Q: What does DFT-r2SCAN give for rhombohedral Li3Cr3S4I4 (space group R3m)?
A: The theoretical direct gap E_g^dir is 1.06 eV.

Q: What does DFT-PBE give for hexagonal LiFeAs (space group P-62m)?
A: The mass density is 5.22 g/cm³, the ΔE vs. competing phases is 123 meV per atom, the cohesive energy of the solid is 3.50 eV atom⁻¹ and the N(E_F) is 0.49 per eV per atom.

Q: What does DFT-r2SCAN give for rhombohedral LaMoN3 (space group R3c)?
A: The theoretical direct gap E_g^dir is 1.75 eV.

Task: estimate the DFT-r2SCAN result for cubic Cu3O4 (space group Pm-3n).
Answer: formation energy per atom -0.51 eV atom⁻¹

Q: What does r²SCANh give for monoclinic NaLi2BeAlS4 (space group Cc)?
A: The net magnetic moment μ is 0.00 μB/atom.

Task: estimate the r²SCAN+U result for monoclinic CrHF2 (space group C2/c).
Answer: site magnetic moment (max.) 2.24 μB, J_s 0.00 T and energy gain of the FM state over the most stable alternative spin configuration -35 meV per magnetic atom

Task: estimate the r²SCAN+rVV10 result for orthorhombic Sc(OH)2Br (space group Pna2_1).
Answer: formation energy per atom -2.08 eV atom⁻¹

Q: What does DFT-r2SCAN give for half-Heusler MnIrSb (space group F-43m)?
A: The bulk modulus K is 140 GPa.

Q: What does DFT-HSE06 give for orthorhombic Pb3Cl5F (space group Imm2)?
A: The theoretical bandgap energy is 4.29 eV.

Q: What does r²SCAN+U give for rhombohedral Sr2FeSnO6 (space group R-3)?
A: The site magnetic moment (max.) is 3.59 μB, the J_s is 0.38 T, the magnitude of the spin polarisation P at the Fermi energy is 100 % and the energy gain of the FM state over the most stable alternative spin configuration is 37 meV per magnetic atom.

Task: estimate the DFT-r2SCAN result for orthorhombic CsKO2 (space group Imm2).
Answer: formation energy per atom -1.13 eV atom⁻¹

Task: estimate the r²SCAN+rVV10 result for Pt2RhTe4 (space group R-3m).
Answer: formation energy per atom -0.40 eV atom⁻¹